HSE06 on r2SCAN geometries gives In1 P1 (F-43m) (isotropic in-plane tensile strain, (100) orientation, out-of-plane lattice spacing optimized) (remark: not checked against measurements; a rough estimate, from a coarse k-mesh) an ideal strength under biaxial loading estimated at the strain where the r2SCAN stress–strain curve peaks of 11.9 GPa.

r2SCAN+rVV10//rev-vdW-DF2 predicts that Mo5 Si3 (110) (I4/mcm) (outer planes as cut: Mo2/Mo2Si2/Mo2/Si at depths of 0.0/1.4/2.7/3.6 Å, axes: 9.7 × 9.7 × 4.9 Å) (remark: not checked against measurements) has a γ_surf (at mid-range chemical potentials) of 3.52 J m⁻².

B2GP-PLYP-D3(BJ)//ωB97X-D3(BJ) gives electron-impact ion-pair formation from gas-phase HfCl4(C2H4) producing HfCl4⁻ and C2H4⁺ (remark: not checked against measurements) a thermochemical threshold at 0 K of 9.44 eV.

r2SCAN meta-GGA gives an O atom (bonded to 1 In, 1 Ga and 1 Zn; 3.13 Å from the defect) at an O vacancy holding one H (charge -1; as H on metal; the missing O was bonded to 3 In and 1 Zn; nearest metals Ga at 1.6 Å, In at 1.7 Å, In at 2.4 Å, Zn at 3.0 Å and In at 3.6 Å) in amorphous 2:1:1 indium-gallium-zinc oxide (remark: such values missed their lab check; a learned potential made the glass; metals trap two of the electrons, and in HSE06 such forms are almost never as stable as charge +1) a C_Q(¹⁷O) of 4.60 MHz and an EFG tensor asymmetry of 0.51.

HISS predicts that a missing O atom near the interface of Al2O3 with 4H-SiC(0001) (amorphous Al2O3 on 4H-SiC(000-1) (C face), interface no. 2, 1.8 Å from the interface into the Al2O3, site with 3 Al nearest neighbours) (remark: one site in one model; includes a wider rearrangement of the stack; not converged with the cell's size; a lower structure may be missing; the same calculation in HSE06 missed its lab check) has a +2/+1 trap level above the valence band edge of 4H-SiC of 1.22 eV.

r2SCAN meta-GGA predicts that F_O-N_O in ordered Hf0.5Zr0.5O2 (Pc) (polar orthorhombic phase, Hf and Zr in alternate (001) planes, charge +2, at a 3-fold site of O, C1 symmetry, atom: the defect's N, with 1 O, 2 Zr and 1 Hf as neighbours) (remark: the structure may be metastable in r2SCAN) has an on-site IFC along the stiffest principal axis (rest of the lattice fixed) of 23.7 eV/Å², a self-force constant along the middle principal axis with the rest of the lattice frozen of 13.7 eV/Å² and a self-force constant along the softest principal axis with the rest of the lattice frozen of 9.35 eV/Å².

ωB97M-V/SMD//B3LYP-D4 with no outer waters gives the aqueous-phase complexation reaction TaO(OH)3(H2O)2 + C5H2F6O2 ⇌ Ta(C5HF6O2)(OH)4 + 2 H2O (ligand, in any protonation state: hexafluoroacetylacetonate) (remark: not checked against measurements, and ωB97M-V/SMD's mean absolute error on binding constants is 8.1 log units) a log_10 K (25 °C) of 9.2 and a standard-state reaction Gibbs free energy (25 °C) of -52.4 kJ mol⁻¹.

B3LYP-D4/C-PCM predicts that the fifth transition state in the aqueous cleavage of the Ge-O bond of Ge(OH)2F-OSiH3 (a cluster model of SiGe's oxide) by HF (3 further explicit waters, etchant at 1 mol/L, associative path; at this point: Ge-O breaks) has a Ge–O distance to the leaving group of 2.665 Å and a magnitude of the imaginary wavenumber of 58 cm-1.

harmonic transition-state theory on optB88-vdW//rev-vdW-DF2 predicts that acac* + CH3OH* → Hacac* + CH3O* on Rh(111) (Hacac: acetylacetone (enol), acac: acetylacetonate) (remark: the same calculation in rev-vdW-DF2 missed its lab check on barriers) has a log10 of the reverse reaction rate per site in s⁻¹ at unit coverages and 300 °C of 10.6.

PBE0-D3(BJ)//ωB97X-D3(BJ) gives the gas-phase reaction Si(OCH3)3(CH2CH2CH3) + Si(OH)2(OSiH3)2 → Si(OCH3)2(CH2CH2CH3)(OSi(OH)(OSiH3)2) + CH3OH (second reactant: a molecular model of a geminal silanol; surface modeled: silica) (remark: not checked against measurements) a ΔH‡(298 K) relative to separated reactants on the singlet surface of 52.1 kJ mol⁻¹.

HSE06 (relaxed in HSE06) + transition-state theory with r2SCAN prefactors predicts that oxygen vacancy (V_O) in a-InGaZnO4 (mean of the samples) (remark: a learned potential made the glass; not checked against measurements) has a log D (base 10, D in cm²/s) at 100 °C with EF pinned at the CBM and trapping in the 0 charge state of -19.9, a log D (base 10, D in cm²/s) at 200 °C with EF pinned at the CBM and trapping in the 0 charge state of -15.9, a log D (base 10, D in cm²/s) at 300 °C with EF pinned at the CBM and trapping in the 0 charge state of -13.4 and a log D (base 10, D in cm²/s) at 400 °C with EF pinned at the CBM and trapping in the 0 charge state of -11.6.

RPBE//rev-vdW-DF2 gives the reaction Ti(N(CH3)2)3Cp(g) + 2 SiCl4(g) + 5 H2(g) → TiSi2(s) + 3 CH3NCH2(g) + 5/2 C2H4(g) + 8 HCl(g) (remark: this method missed its lab check, putting depositions too far uphill) a reaction energy from total electronic energies of 8.13 eV, a free energy change of the reaction at 200 °C, 1 bar of each gas of 3.43 eV, a free energy change of the reaction at 300 °C, 1 bar of each gas of 2.49 eV and a free energy change of the reaction at 400 °C, 1 bar of each gas of 1.56 eV.

PBE0-D3(BJ) on r2SCAN+rVV10 geometries predicts that the reaction Si-F + HBr → Si-Br + HF of one molecule with one Si-F bond in fluorine-doped silicate glass (SiOF) with 7 at% F (Si36F8O68 supercell) (search over bonds of this kind, lowest result) (remark: the same calculation in r2SCAN+rVV10 missed its lab check on reaction energies; the glass is a bond-switching model) has an energy of reaction (referenced to the free gas and pristine glass, with the byproduct desorbed to the gas phase, negative when favorable) of 0.33 eV.

HSE06 hybrid DFT gives Li-substituted wurtzite Zn0.67Mg0.33O, 4.17% on cation sites, with 2.08% of O sites vacant to compensate (stress-free, Zn30Mg16Li2O47 SQS supercell, one configuration) (remark: the same calculation in r2SCAN+rVV10 missed its lab check) an εxx^∞ (x ⊥ c) of 3.26 and an extraordinary component of the high-frequency dielectric tensor, E ∥ c of 3.32.

transition-state theory on HSE06-D3(BJ)//r2SCAN+rVV10 with a CCSD(T) cluster correction gives the reaction GeH3SiH3(g) + H* → GeH3* + SiH4(g) (exchange with a surface group; the molecule's Ge atom gives one of its own H atoms to the leaving group, and takes the surface's) at a surface Ge atom next to Ge on H-covered Si(001)-2×1 (2.36 nm² cell) (remark: not checked against measurements) a log_10 r for barrier crossing from the gas phase (r in s⁻¹ per unoccupied site, p = 1 Torr, T = 400 °C) of -7.1, a log_10 r for barrier crossing from the gas phase (r in s⁻¹ per unoccupied site, p = 1 Torr, T = 600 °C) of -4.8, a log_10 r for barrier crossing from the gas phase (r in s⁻¹ per unoccupied site, p = 1 Torr, T = 800 °C) of -3.3, a log_10 r for barrier crossing from the gas phase (r in s⁻¹ per unoccupied site, p = 1 Torr, T = 1000 °C) of -2.2, a log10(k/s⁻¹) from the adsorbed state at 400 °C of 0.7 and a log10(k/s⁻¹) from the adsorbed state at 600 °C of 3.7.

B2GP-PLYP-D3(BJ)//ωB97X-D3(BJ) predicts that the gas-phase dissociative electron attachment e⁻ + Nb(NtBu)F2 → Nb(NtBu)F⁻ + F (remark: not checked against measurements; a ground state's spin is unsure) has a thermochemical threshold at 0 K of 5.36 eV.